Calculations on C on the As site in CuAu-I AlAs2In (optimal growth conditions for forming the defect) with r2SCAN+rVV10 with HSE06 band edges yield a formation energy with the Fermi level at midgap of 1.72 eV. With HSE, we obtain for Nb on the Hf site in B6CaHfO18Sr6 (#148) a trap level Et − Ev (0/+) of 3.24 eV, a trap depth Ec − Et (0/+) of 3.22 eV, a trap level Et − Ev (−/0) of 4.25 eV, a trap depth Ec − Et (−/0) of 2.21 eV, a trap level Et − Ev (2−/−) of 5.17 eV and a trap depth Ec − Et (2−/−) of 1.29 eV. With r2SCAN with HSE06 band edges, we obtain for O on the P site in pseudocubic P4Si3 (#215) (optimal growth conditions for forming the defect) a formation energy with the Fermi level at midgap of 2.38 eV. With r2SCAN+rVV10 with HSE06 band edges, we obtain for Sn on the In site in AlCu2InTe4 (#82) a trap level Et − Ev (0/+) of 0.80 eV, a trap depth Ec − Et (0/+) of 0.75 eV, a trap level Et − Ev (−/0) of 1.17 eV and a trap depth Ec − Et (−/0) of 0.38 eV. Calculations on a H interstitial in Hg3MgSe4 (#215) with HSE yield a trap level Et − Ev (0/+) of 0.77 eV and a trap depth Ec − Et (0/+) of 0.00 eV. Calculations on the (001) facet of GeNiV (#62) (V-terminated, with Ge beneath) with r²SCAN yield a perpendicular relaxation of the outermost vanadium atoms away from the slab's central plane of -0.23 Å. With HSE, we obtain for the (100) surface of K3GaTe3 (P21/c) (ending in KTe over K, from the bulk band edges) an ionisation energy of 4.44 eV. With r2SCAN with HSE06 band edges, we obtain for antisite Ga on the Zn sublattice in BaF7GaZn (#14) (optimal growth conditions for forming the defect) (remark: further charges may be stable) a formation energy with the Fermi level at midgap of -1.16 eV. With r²SCAN, we obtain for the (111) facet of FeN (#216) (N-terminated, with Fe beneath, from the bulk band edges) an ionisation energy of 6.10 eV. Calculations on the (0001) facet of Ga3Ti2Zr3 (#193) (terminated by a half layer of Ti, with Zr3Ga3 beneath) with r²SCAN yield a m_loc of the uppermost Ti sites of 1.26 μ_B. Calculations on the (10-11) facet of AsCuGeTe (#160) (terminated by a half layer of Cu, with Te beneath) with r2SCAN+rVV10 yield an E_vac − EF of 5.25 eV. Calculations on In on the Cd site in As4Cd2SiSn (#82) (Wyckoff position 2a at (0, 0, 0), chemical potentials most favourable to the defect) with r2SCAN+rVV10 with HSE06 band edges yield a formation energy with the Fermi level at midgap of -0.02 eV.